Simulation summary

Calculations on CsAsH$_2$ (space group Cmcm) with r2SCAN+rVV10 yield an E$_{form}$ of -0.35 eV per atom.
Calculations on Ca$_2$MgN (space group P6$_3$/mmc) with r2SCAN yield a volume of 24.0 Å³/atom.
With r2SCAN, we obtain for TiSiTe (space group P4/nmm) an Allen-Dynes logarithmic average frequency ω$_{ln}$ calculated with the r2SCAN functional of 24.3 meV and an electron–phonon coupling constant times mean square phonon energy in r2SCAN of 175 meV².
With r2SCAN, we obtain for TlPbBi (space group P$\bar{6}$m2) an E$_{form}$ of -0.01 eV per atom.
Calculations on BiCd4O(BO3)3 (space group Cm) with HSE06 yield an E$_{form}$ of -1.73 eV per atom.
With r2SCAN, we obtain for ScHfN$_2$ (space group I4$_1$/amd) a plasma energy (minimum over polarisation directions) of 6.45 eV, a flat-surface absorptance averaged over the solar spectrum of 24 %, a plasmonic quality factor −ε$_1$/ε$_2$ at 633 nm of 6.98, a reflectance R at λ = 633 nm of 90 %, a visible light transmission (VLT) at 10 nm film thickness of 90 % and a difference in reflectivity between polarization directions at a wavelength of 633 nm of 4 points.
Calculations on Y$_2$PdIn (space group Fm$\bar{3}$m) with r2SCAN, from the optical spectrum yield a free-carrier plasma frequency ω$_p$ of 4.65 eV.
Calculations on YMgOsH$_6$ (space group F$\bar{4}$3m) with r2SCAN yield a magnetic moment per atom of 0.00 μB/atom.
With HSE06, we obtain for Rb2S (space group Pnma) a computed min. direct gap of 3.12 eV.
Calculations on ZrTiTc5 (space group I4mm) with a learned potential, harmonic, on a structure that the potential relaxed and DFT didn't yield a lowest zone-center optical phonon frequency (MLIP, imaginary shown as negative) of 95 cm^-1, a highest Γ-point phonon frequency without LO-TO splitting (machine-learning potential) of 293 cm^-1, a lowest phonon frequency at cell-doubling wavevectors from a machine-learning potential (negative if imaginary) of -63 cm^-1, a wavenumber of the largest imaginary mode from a machine-learned force field (written as negative, 0 if absent) of -63 cm^-1 and a maximum phonon frequency (machine-learning potential) of 312 cm^-1.
With r2SCAN, we obtain for MoCo2Al2Ge3 (space group P-1) an E$_{form}$ of -0.17 eV per atom.
With r2SCAN, we obtain for sodium beryllium fluoroborate (NaBe$_2$(BO$_3$)F$_2$) (space group R32) a high-frequency dielectric constant ε$_∞$ of 2.19, a minimum optical vibrational frequency of -2 cm^-1 and a highest Γ-point phonon frequency including LO–TO splitting of 1434 cm^-1.